Calculated properties

At the PBE level, tetragonal InTe (-1.5% uniaxial strain along [110]) shows a unit cell dimension a of 8.545 Å, a unit cell dimension c of 7.216 Å, a density of 6.112 g/cm3, a mean nearest-neighbor separation of 3.036 Å, a shortest bond length from Te to its first coordination sphere of 2.849 Å and a distance from Te to its farthest first-shell neighbor of 2.854 Å. As measured, unstrained InTe (B37, I4/mcm) has a = 8.444, c = 7.136 Å. As measured, unstrained InTe (I4/mcm) has a density of 6.29 g/cm³ (298 K).